Pt on Si's site in 4H-SiC (P63mc) (4H polytype, charge +1, spin 1/2, on the hexagonal site of Si, about Cs symmetry, nucleus: Pt with 4 C at 2.01 to 2.07 Å, part of the defect and with the most spin) was studied in r²SCAN on HSE06 geometries (remark: transition-metal guests' couplings missed their lab check; the orbital term is left out, and may be large; in a test radical the isotropic part was over 25% off the all-electron value), where its axial ¹⁹⁵Pt hyperfine coupling b (A∥ = a + 2b) equals 323 MHz.